At the HSE06 level, the (110) surface plane of PdRb2F3Br (Amm2) (t_film = 3.6 Å) (remark: doubtful: the cells may differ in a second way, such as a distortion that only some of them made, so their differences needn't come from the stated change) shows a calculated smallest valence-to-conduction band gap at the same k-point of 4.097 eV.
According to optB86b-vdW, RaAs2O6 (P-31m) has a calculated smallest valence-to-conduction band gap at the same k-point of 3.836 eV.